Computed values

With HSEsol, we obtain for the hydrogen–chlorine complex (H_i–Cl_O) in cuprite (Cu2O) (minimum-energy configuration at every charge state) (remark: the supercell may bias an open shell's anisotropy; not checked against measurements) a biaxial strain coefficient of the defect formation energy ((001) plane, tensile positive), lowest value over all orientations, charge state +1, Fermi energy at the valence-band edge of -31 meV/%, a maximum dE_f/dε over defect orientations for biaxial tensile strain in the (001) plane, q = +1, E_F at the VBM of 7 meV/%, a dE_f/dε for uniaxial stress ∥ [110] (ε > 0 in tension, q = +1, E_F = E_VBM, min. over orientations) of -36 meV/% and a maximum strain derivative of the defect formation energy over orientations, uniaxial tension along [110], charge state +1, Fermi level at the VBM of 19 meV/%.